Calculated properties

We ran DFT-HSE06 on As on Ga's site with added H near the interface of Al2O3 on cation-terminated In0.5Ga0.5As(001) (0.6 Å into the In0.5Ga0.5As from interface 1, the upper cation-terminated (001) face of In0.5Ga0.5As against Al2O3) (remark: one site in one model; one charge is only metastable; the passivant doesn't stay bonded at the defect; this method missed its lab check) and found that its (0/-1) charge transition level above the VBM of In0.5Ga0.5As is 1.07 eV.